According to harmonic transition-state theory on rev-vdW-DF2, the reaction Ru(C2H5)Cp(CO)2* → Ru(cyclo[CCHCHCHCH])(C2H5)(CO)2* + H* on Ru(0001) precovered with 5.0 C2H5 per nm² (1.59 nm² surface supercell) (remark: this method missed its lab check on clean surfaces' barriers; the layer rearranges into a higher form than its reference, and a lower one may exist; the search may have missed a lower arrangement of the layer; may be too fast, as any rise to the separated fragments isn't counted) has a log10(k1/s⁻¹), forward step, T = 200 °C of 9.6, a log10(k1/s⁻¹), forward step, T = 300 °C of 10.2, a log10(k1/s⁻¹), forward step, T = 400 °C of 10.7 and a decadic logarithm of the reactive sticking coefficient at 300 °C in the absence of blocking by the layer of -1.3.
According to harmonic transition-state theory on RPBE//rev-vdW-DF2, MoO₂Br₂* → MoOBr₂* + O* on Mo(321) (remark: it probably has a faster way to split; further bonds break past the saddle) has a log10(k1/s⁻¹), forward step, T = 200 °C of 10.6, a log10(k1/s⁻¹), forward step, T = 300 °C of 11.0, a log10(k1/s⁻¹), forward step, T = 400 °C of 11.3 and a log10 of the reaction probability per gas-surface collision at 300 °C of 0.0.